With HSE06 hybrid DFT, we obtain for Pt<sub>2</sub>AgCo<sub>3</sub>Sb<sub>6</sub> (#148) (remark: doubtful: it includes the strain energy of another functional's geometry) a formation energy of -0.1 eV atom⁻¹.
Calculations on CsLaSe<sub>2</sub> (#166) with r2SCAN meta-GGA yield a formation energy of -2.1 eV atom⁻¹.
Calculations on PdPtSn2S6 (Cm) with rev-vdW-DF2 yield a formation energy of -0.4 eV atom⁻¹.
Calculations on MnNiY (#51) with WC (remark: doubtful: it includes the strain energy of another functional's geometry) yield a formation energy of -0.1 eV atom⁻¹.
With r2SCAN+rVV10, we obtain for W<sub>3</sub>SnSe<sub>8</sub> (#44) (remark: doubtful: it includes the strain energy of another functional's geometry) a formation energy of -0.3 eV atom⁻¹.
Calculations on NiRuSc<sub>2</sub> (#225) with r2SCAN meta-GGA yield a formation energy of -0.6 eV atom⁻¹.
With LAK, we obtain for GeSb<sub>2</sub>Se<sub>2</sub>Te<sub>2</sub> (#166) (remark: doubtful: it includes the strain energy of another functional's geometry) a formation energy of 0.2 eV atom⁻¹.
Calculations on V2WO8 (P1) (P1 order with 30% unlike pairs) with DFT (PBEsol) yield a formation energy of -2.3 eV atom⁻¹.
With DFT-LDA, we obtain for tetragonal CoPtAgAl3 (I4/mmm, #139) (remark: doubtful: it includes the strain energy of another functional's geometry) a formation energy of -0.6 eV atom⁻¹.
With DFT (PBEsol), we obtain for Ir<sub>2</sub>Si (#225) a formation energy of -0.5 eV atom⁻¹.
Calculations on PtCo<sub>4</sub>Mn (#10) with DFT (PBEsol) yield a formation energy of 0.0 eV atom⁻¹.
With PET-MAD-S 1.6 (machine-learned potential), we obtain for SnCuRhTi (#216) a formation energy of -0.5 eV atom⁻¹.
Calculations on GaMn<sub>2</sub>Mo (#225) with r2SCAN meta-GGA (remark: doubtful) yield a formation energy of -0.1 eV atom⁻¹.
Calculations on Sn4Mg4Te3Se5 (Cmm2) with PET-OMat-S (machine-learned potential) (remark: doubtful: it includes the strain energy of another functional's geometry) yield a formation energy of -0.7 eV atom⁻¹.
With DFT (PBEsol), we obtain for GaAuSc (#189) a formation energy of -0.8 eV atom⁻¹.
Calculations on Sn3TeSe5 (R3) with MACE-MPA-0 (machine-learned potential) (remark: doubtful: it includes the strain energy of another functional's geometry) yield a formation energy of -0.3 eV atom⁻¹.
With PET-OMAD-S (machine-learned potential), we obtain for trizinc diantimonide (Zn<sub>3</sub>Sb<sub>2</sub>) (#12) a formation energy of 0.0 eV atom⁻¹. In the lab, Zn3Sb2 (phase not stated) shows a formation enthalpy of -30.5 kJ/mol (298 K).
With DFT (PBEsol), we obtain for NaNi2In2 (C2/m) a formation energy of 0.0 eV atom⁻¹.
With r2SCAN+rVV10, we obtain for Sn<sub>4</sub>CuAuPd<sub>2</sub> (#164) a formation energy of -0.3 eV atom⁻¹.
Calculations on Pt3Ag (Pmm2) with RPA@PBEsol (remark: doubtful: it includes the strain energy of another functional's geometry) yield a formation energy of 0.0 eV atom⁻¹.
Calculations on Cu<sub>4</sub>RhNb (#216) with HSE06 hybrid DFT (remark: doubtful: it includes the strain energy of another functional's geometry) yield a formation energy of -0.1 eV atom⁻¹.
With DFT-LDA, we obtain for Pb2HgZnSe4 (Pmmm) (remark: doubtful: it includes the strain energy of another functional's geometry) a formation energy of -0.3 eV atom⁻¹.
Calculations on BiAg<sub>2</sub>SbSe<sub>4</sub> (#67) with OFR2 (remark: doubtful: it includes the strain energy of another functional's geometry) yield a formation energy of -0.2 eV atom⁻¹.
Calculations on AlLaMgO<sub>4</sub> (#39) with MACE-MPA-0 (machine-learned potential) yield a formation energy of -3.0 eV atom⁻¹.
With PBEsol+D3(BJ), we obtain for SnHgAu<sub>2</sub>S<sub>2</sub>Te<sub>2</sub> (#42) a formation energy of -0.1 eV atom⁻¹.
Calculations on Sn<sub>3</sub>Ge<sub>12</sub>C (#156) with r2SCAN meta-GGA yield a formation energy of 0.3 eV atom⁻¹.
Calculations on Li<sub>2</sub>SrS<sub>2</sub> (#141) with SevenNet-0+D3(BJ) (machine-learned potential) yield a formation energy of -1.6 eV atom⁻¹.
Calculations on In<sub>4</sub>PdPt (#123) with TM (remark: doubtful: it includes the strain energy of another functional's geometry) yield a formation energy of -0.4 eV atom⁻¹.
Calculations on AlNi<sub>3</sub>U<sub>2</sub> (#194) with HSE06 hybrid DFT (remark: doubtful: it includes the strain energy of another functional's geometry) yield a formation energy of -0.4 eV atom⁻¹.
With HSE06 hybrid DFT, we obtain for Co<sub>7</sub>Pt<sub>3</sub>Fe<sub>2</sub> (#12) a formation energy of -0.5 eV atom⁻¹.
Calculations on In<sub>2</sub>Pd<sub>2</sub>AgAu (#156) with r2SCAN meta-GGA yield a formation energy of -0.3 eV atom⁻¹.
Calculations on Ga<sub>4</sub>N<sub>2</sub>PAs (#8) with HSE06 hybrid DFT (remark: doubtful: it includes the strain energy of another functional's geometry) yield a formation energy of -0.2 eV atom⁻¹.